4H-silicon carbide (P6₃mc, #186), (112̄0) in-plane biaxial strain of +1.6% / DFT (PBEsol) / mean electron effective mass 0.35 m_e; vs measured: unstrained SiC (4H, P63mc): electron mass = 0.36 m_e (300 K)